Calculated properties

HISS run on monoclinic HfO2 (space group P21/c), interstitial Fe, net spin 4 μB at charge +2 and 3 μB at charge +1 (remark: the host also self-traps holes; such values missed their lab check) finished: vertical emission energy for recombination of a valence band hole with the defect in charge state +1 = 3.07 eV, vertical absorption energy for exciting a valence band electron to the defect at charge +2 = 5.09 eV
HISS run on monoclinic ZrO2, point defect Ag_Zr, spin-polarized, total moment 0 μB at charge state -1 and 1 μB at charge state -2 (remark: the host also self-traps holes; such values missed their lab check) finished: vertical emission energy for recombination of a valence band hole with the defect in charge state -2 = 1.08 eV, vertical absorption energy for exciting a valence band electron to the defect at charge -1 = 3.80 eV